DFT results

Within a model fitted to full electron-phonon transport (PBEsol, on bands fitted to HSE06's), Ti3GeO8 (C222, No. 21) is found to have an optimal orientation-averaged p-type S²σ from a model fitted to full e-ph matrix elements of 7.5 μW/(cm K²). Within a model fitted to full electron-phonon transport (PBEsol, on bands fitted to HSE06's), β-GaS (P63/mmc) is found to have an optimal orientation-averaged p-type S²σ from a model fitted to full e-ph matrix elements of 7.2 μW/(cm K²). Within a model fitted to full electron-phonon transport (PBEsol, on bands fitted to HSE06's, with spin-orbit coupling), Ga2Ag2SeS3 (C2, No. 5) (remark: not converged) is found to have an optimal orientation-averaged p-type S²σ from a model fitted to full e-ph matrix elements of 7.0 μW/(cm K²). Within a model fitted to full electron-phonon transport (PBEsol, on bands fitted to HSE06's, with spin-orbit coupling), SrMg2P2 (P-3m1) is found to have an optimal orientation-averaged p-type S²σ from a model fitted to full e-ph matrix elements of 10 μW/(cm K²). chalcopyrite BeGeP2 was studied in a model fitted to full electron-phonon transport (PBEsol, on bands fitted to HSE06's, with spin-orbit coupling), where its optimal orientation-averaged p-type S²σ from a model fitted to full e-ph matrix elements equals 37 μW/(cm K²). AgLuTe2 (P3m1, No. 156) (carriers: holes) was studied in a model fitted to full electron-phonon transport (PBEsol, on bands fitted to HSE06's, with spin-orbit coupling), where its optimal orientation-averaged p-type S²σ from a model fitted to full e-ph matrix elements equals 5.5 μW/(cm K²). Within a model fitted to full electron-phonon transport (PBEsol, on bands fitted to HSE06's), MgP4 (P2_1/c, No. 14) is found to have an optimal orientation-averaged p-type S²σ from a model fitted to full e-ph matrix elements of 8.0 μW/(cm K²) and a peak directionally averaged thermoelectric power factor for electrons, predicted by a model fit to full matrix elements of 11 μW/(cm K²). BeSnP2 (I-42d) was studied in a model fitted to full electron-phonon transport (PBEsol, on bands fitted to HSE06's, with spin-orbit coupling), where its optimal orientation-averaged p-type S²σ from a model fitted to full e-ph matrix elements equals 27 μW/(cm K²). Within a model fitted to full electron-phonon transport (PBEsol, on bands fitted to HSE06's, with spin-orbit coupling), Sc2O2S (P6_3/mmc, No. 194) is found to have an optimal orientation-averaged p-type S²σ from a model fitted to full e-ph matrix elements of 5.9 μW/(cm K²). Within a model fitted to full electron-phonon transport (PBEsol, on bands fitted to HSE06's, with spin-orbit coupling), Zr2N2Se (P6_3/mmc, No. 194) is found to have an optimal orientation-averaged p-type S²σ from a model fitted to full e-ph matrix elements of 12 μW/(cm K²). SnCd2SiP4 (I-4, No. 82) was studied in a model fitted to full electron-phonon transport (PBEsol, on bands fitted to HSE06's, with spin-orbit coupling), where its optimal orientation-averaged p-type S²σ from a model fitted to full e-ph matrix elements equals 22 μW/(cm K²). InCd2LiSe4 (Cm, No. 8) was studied in a model fitted to full electron-phonon transport (PBEsol, on bands fitted to HSE06's, with spin-orbit coupling) (remark: not converged), where its optimal orientation-averaged p-type S²σ from a model fitted to full e-ph matrix elements equals 5.9 μW/(cm K²).